At the optB88-vdW//rev-vdW-DF2 level, the reaction Mo(C6H6)2* + O* → Mo(cyclo[CCHCHCHCHCH])(C6H6)* + OH* on Mo(110) precovered with 4.6 O per nm² (slab cell with a surface area of 1.75 nm²) (remark: the same calculation in rev-vdW-DF2 missed its lab check on clean surfaces' barriers) shows an E_act vs. separately adsorbed reactants of 1.59 eV. According to rev-vdW-DF2, the reaction Ru(Me-amd)* + O* → Ru(CH3NC(CH2)NCH3)* + OH* on Ru(10-11) (Me-amd: N,N'-dimethylacetamidinate) (remark: this method missed its lab check; the barrier may be too low, as DFT didn't follow the whole path) has an E_act vs. separately adsorbed reactants of 1.04 eV.